Computed values

amorphous SiO2 with 4.1 OH per nm², band of the bend of OH bonded to Hf and Si (one mode per cell) at the reacting site before the step O-H* + O-Hf(OH)3* → (O)2Hf(OH)2* + H2O (earlier: HfCl4 binds at O-H and loses Cl as HCl, then H2O replaces the grafted group's Cl with OH, releasing HCl (three times)), 1.5 nm² cell by PBEsol (remark: such values missed their lab check in r2SCAN+rVV10; one small patch, and a learned potential made the glass) => harmonic wavenumber 1142 cm-1
the reaction AlH2(Me-amd)* → AlH2* + Me-amd* on Co(0001), Me-amd: N,N'-dimethylacetamidinate by harmonic transition-state theory on r²SCAN+rVV10//rev-vdW-DF2 (remark: the same calculation in rev-vdW-DF2 missed its lab check on barriers; its magnetic state may differ from rev-vdW-DF2's; only an estimate, as no saddle converged; a reactant or product has no intact minimum; further bonds break past the saddle) => log10 of the forward rate constant in s⁻¹ (200 °C) -1.5, log10 of the forward rate constant in s⁻¹ (300 °C) 1.1, log10 of the forward rate constant in s⁻¹ (400 °C) 2.9, log10 of the reaction probability per collision from the gas (300 °C) 0.0
a Si vacancy with added H near the interface of HfO2 on Si(001), 3.1 Å into the Si from interface 1, the upper (001) face of Si against HfO2 by HSE06 (remark: one site in one model; includes a wider rearrangement of the stack; its rebonding leaves an atom further out short of a bond; the passivant doesn't stay bonded at the defect; its depth differs with its charge; not checked against measurements) => binding energy (positive if bound) relative to a free H atom (Fermi level at the VBM of Si) 3.35 eV, binding energy (positive if bound) relative to a free H atom (Fermi level at mid-gap of Si) 2.79 eV
gas-phase ligand exchange between In(CH3)2F and Al(CH3)3 to form In(CH3)3 and Al(CH3)2F by r²SCAN-D4//ωB97X-D3(BJ) (remark: not checked against measurements) => reaction enthalpy at 298 K -76.0 kJ/mol